Simulation summary

silicon-doped monoclinic HfO2, S.G. P21/c, 3.12% cation-site doping, 1.56% of O sites vacant and uncompensated, stress-free, one quasi-random Hf31SiO63 cell; r2SCAN+rVV10; ECN of Si 3.0; average length of bonds to Si 1.721 angstrom; ECN of Hf 6.6; average length of bonds to Hf 2.121 angstrom; ECN of O 3.3; average length of bonds to O 2.108 angstrom